ordered Si$_{0.5}$Ge$_{0.5}$ (Fmmm, #69) was studied in PBEsol on HSE06 bands + SOC (remark: doubtful), where its isotropically averaged electron mobility μ$_{e}$ at 300 K equals 5810 cm2/V·s and its Tr(μ$_{h}$)/3 at T = 300 K equals 1690 cm2/V·s.
Within HSE06, Ag$_{2}$Cu$_{3}$Al$_{2}$ (C2/m, #12) (-1% [001] uniaxial strain) is found to have a mean density of states in a window of roughly ±0.2 eV centred on E$_{F}$ of 0.230 states/eV per atom, a strain-induced change in total energy of 0.406 meV per atom and an applied uniaxial stress (σ > 0 for tension) of -0.919 GPa.
LuGaO3 (Imma) was studied in LAK, where its theoretical band gap E$_{g}$ equals 4.54 eV.
Co$_{2}$ZrGe$_{2}$ (I4/mmm, #139) ((110)-plane biaxial strain: +0.8%) was studied in HSE03, where its volume equals 14.4 Å^3/atom.
Ba2CuIrGe6 (Amm2) was studied in HSE06, where its enthalpy of formation equals -0.46 eV/atom.
RbZnSb (P$\bar{6}$m2, #187) was studied in TASK, where its conduction-band effective mass equals 0.09 m_e.
NaRhBr6 (R-3) was studied in HSE06, where its lowest zone-centre optic mode frequency (negative when imaginary) equals 39.74 cm-1.
SrZrO2Te (P4mm) was studied in PBEsol (remark: without LO-TO splitting), where its ω$_{max}$(Γ) equals 448 cm-1.
Within r2SCAN, KGaGe (P63/mmc) is found to have an enthalpy of formation of -0.29 eV/atom.
ordered Sc$_{0.4}$In$_{0.2}$Al$_{0.4}$N (R$\bar{3}$m, #166) ((0001)-plane biaxial strain: -2.4%) was studied in PET-MAD-S 1.6 (machine-learned potential), where its orientation-averaged phonon thermal conductivity at 300 K equals 17.41 W/mK, its basal-plane (⊥ c) lattice thermal conductivity at T = 300 K equals 19.86 W/mK, its c-axis lattice thermal conductivity at 300 K equals 12.52 W/mK and its Tr(κ$_{L}$)/3 at 300 K with zero isotopic mass variance equals 17.43 W/mK.
CaIr$_{2}$SiP (I4mm, #107) was studied in r2SCAN, where its ρ$_{ph}$(300 K) in the ab plane equals 20.73 uOhm cm, its phonon-induced electrical resistivity in the c direction at 300 K equals 13.47 uOhm cm, its λ equals 0.259 and its electron mean free path at 300 K equals 11.91 nm.
Hg$_{3}$Cd$_{3}$S$_{5}$Se (P3m1, #156) was studied in r2SCAN (remark: without LO-TO splitting), where its ω$_{max}$(Γ) equals 291 cm-1.
Within HSE06, SrCuBiSe$_{3}$ (P2$_{1}$/m, #11) is found to have a theoretical band gap E$_{g}$ of 1.53 eV.
ordered Cs$_{0.5}$Rb$_{0.5}$In$_{0.5}$Ga$_{0.5}$O$_{2}$ (I$\bar{4}$, #82) was studied in PBEsol, where its conduction-band effective mass equals 0.35 m_e.
ordered Hg$_{0.25}$Zn$_{0.75}$Te$_{0.5}$S$_{0.5}$ (Cm, #8) was studied in r2SCAN+D3(BJ), where its enthalpy of formation equals -0.55 eV/atom.
Within PBEsol+D3(BJ), ordered In$_{0.5}$Al$_{0.5}$P$_{0.5}$As$_{0.5}$ (R3m, #160) ((0001)-plane biaxial strain: +3%) is found to have a strain-induced change in total energy of 19.39 meV per atom and a half-trace of the in-plane stress tensor (compression negative) of 4.258 GPa.